According to r2SCAN meta-GGA, Sc2SiO4(CO3) [P-1] has an energy above hull of 4 meV/atom, a cohesive energy of 6.62 eV/atom and a density of 3.62 g/cm³. According to r2SCAN+rVV10, Rb3AuBi2 [C2/c] has a calculated least direct gap with spin-orbit coupling of 0.75 eV. At the r2SCAN meta-GGA level, HfCoAl2 [Cmcm] shows a calculated band gap of 0.0 eV. At the r2SCAN meta-GGA level, YRuSn2 [Cmcm] shows a mean interband ε2 from 800 to 2500 nm of 23. According to r2SCAN meta-GGA, YScIn2O6 [R3] has a bulk over shear modulus of 2.53, a longitudinal sound speed of 6.62 km/s, a transverse sound speed of 3.37 km/s, a mean sound speed of 3.78 km/s, a Debye temperature of 479 K and a minimum lattice thermal conductivity of 1.3 W/(m K). At the r2SCAN+rVV10 level, BaLaSe2 [R-3m] shows a volume of 31 Å³/atom. According to r2SCAN meta-GGA, ErCo3Si2 [Imma] has a mean Bader charge (Er) of 1.62 e, a mean Bader charge (Co) of -0.65 e and a mean Bader charge (Si) of 0.17 e. At the HSE06 hybrid DFT level, SrZnOTe [P212121] shows a calculated band gap of 3.0 eV. At the r2SCAN meta-GGA level, MoNi2Ir [Pnma] shows an interband ε2 (0.5 eV) of 91, an interband ε2 (0.75 eV) of 80, an interband ε2 (1 eV) of 58, an interband ε2 (1.25 eV) of 47, an interband ε2 (1.5 eV) of 40 and an interband ε2 (2 eV) of 47. According to r2SCAN meta-GGA, Sc2V4Al3C3 i-MAX phase has a volume of 13 Å³/atom. At the r2SCAN+rVV10 level, Cs3LaAc2S6 [C2/m] shows a nearest neighbours (La–S) of 2.93 Å, a nearest neighbours (Ac–S) of 3.00 Å and a nearest neighbours (Cs–S) of 3.53 Å. At the r2SCAN meta-GGA level, Rh4Pt3Zn [C2/m] shows a mean Bader basin volume (Rh) of 14.0 Å³, a mean Bader basin volume (Pt) of 16.0 Å³ and a mean Bader basin volume (Zn) of 10.1 Å³. At the r2SCAN meta-GGA level, Sr5Al [P4/mmm] shows a log moment slope with log volume of -0.35 and a hydrostatic bulk modulus of 15.4 GPa. According to r2SCAN meta-GGA, Sr2AmNbO6 [P21/c] has an effective density of valence states at 300 K of 1.5e+20 per cm³, a distance to the next valence band of its spin of 0.00 eV and a distance to the valence top of the other spin of 2.56 eV. According to r2SCAN meta-GGA, V12PdPt3 [Pmmm] has a states at the Fermi level of 1.05 per eV per atom. According to r2SCAN+rVV10, Cr2AsTe6 [P-31m] has an elastic constant (C11) of 97.1 GPa, an elastic constant (C12) of 28.8 GPa, an elastic constant (C13) of 32.6 GPa, an elastic constant (C33) of 67.2 GPa, an elastic constant (C44) of 16.1 GPa and an elastic constant (C15) of 9.6 GPa. At the r2SCAN+rVV10 level, CeAmSe3 [Cmcm] shows a calculated band gap of 0.0 eV. According to r2SCAN+rVV10, TiSnF6 [P2/c] has a calculated band gap of 3.3 eV. According to r2SCAN meta-GGA, Sr2CaO3 [Fddd] has an electron density of states mass of 1.2 m_e, an effective density of conduction states at 300 K of 3.5e+19 per cm³, a distance to the next conduction band of 0.00 eV, a hole mass of 1.5 m_e, a hole density of states mass of 3.8 m_e and an effective density of valence states at 300 K of 1.8e+20 per cm³. At the r2SCAN meta-GGA level, Ni6Zn5In [Immm] shows a mean Bader charge (Ni) of -0.25 e, a mean Bader charge (Zn) of 0.23 e and a mean Bader charge (In) of 0.39 e. According to r2SCAN+rVV10 shifted to the HSE06 gap, C4H10CdCl4F6N2 [C2/c] has an onset of direct absorption at 1 per μm of 5.60 eV, a calculated onset above band gap of 0.43 eV, an onset of direct absorption at 10 per μm of 5.87 eV, a direct absorption at 589 nm of 0.00 per μm and an efficiency of an ideal solar cell 0.5 μm thick by direct absorption of 0.0 %. According to r2SCAN meta-GGA, Zr2NbZn [P4/mmm] has a quadrupole coupling size (Nb) of 52.6 MHz, a highest NQR line (Nb) of 8.77 MHz, a field gradient Vzz (Zn) of -2.47 ×10²¹ V/m², a field gradient's asymmetry (Zn) of 0.00, a quadrupole coupling size (Zn) of 7.29 MHz and a highest NQR line (Zn) of 2.19 MHz. According to r2SCAN meta-GGA, Sc2TiNi4Ge4 [Immm] has a states at the Fermi level of 0.59 per eV per atom. According to r2SCAN+rVV10, NaAgPuSe3 [Cmcm] has a sizes of spin moments (with spin-orbit coupling, Pu) of 4.07 μB. According to r2SCAN meta-GGA, Mg2Rh2IrZn5 [P4/mbm] has a states at the Fermi level of 0.48 per eV per atom. At the r2SCAN meta-GGA level, ZnSnGe2O6 [C2/c] shows an electrons per atom (filled shells, Zn 3d) of 9.9, a band centre from the valence band top (filled shells, Zn 3d) of -5.42 eV, an electrons per atom (filled shells, Sn 5s) of 1.6, a band centre from the valence band top (filled shells, Sn 5s) of -3.69 eV, an electrons per atom (filled shells, Sn 5p) of 1.1 and a band centre from the valence band top (filled shells, Sn 5p) of -3.32 eV. According to r2SCAN+rVV10, RbCuZrTeS2 [Cmcm] has a volume of 26 Å³/atom. According to r2SCAN+U, Bi3CrO7 [C2221] has a distance to the next valence band of its spin of 0.00 eV. According to r2SCAN+rVV10 shifted to the HSE06 gap, C8H17NO8 [P-1] has a refractive index at 589 nm (nearly perpendicular to the ac plane) of 1.55, a refractive index at 589 nm (at 28° from a) of 1.58 and a refractive index at 589 nm (at 45° from c) of 1.59. At the r2SCAN meta-GGA level, GdNiAl [P-62m] shows an elastic constant (C11) of 133 GPa, an elastic constant (C12) of 60.2 GPa, an elastic constant (C13) of 82.7 GPa, an elastic constant (C33) of 134 GPa and an elastic constant (C44) of 55.0 GPa. At the r2SCAN meta-GGA level, Ag3OsBr2F6 [C2/m] shows a hole mass (at 10° from the normal to the ab plane) of 1.1 m_e, a hole mass (along b) of 1.4 m_e and a hole mass (at 10° from a) of 3.6 m_e. At the r2SCAN meta-GGA level, Rh2AuIn4 [R-3m] shows an interband ε2 (0.5 eV) of 97, an interband ε2 (0.75 eV) of 59, an interband ε2 (1 eV) of 35, an interband ε2 (1.25 eV) of 20, an interband ε2 (1.5 eV) of 19 and an interband ε2 (2 eV) of 16.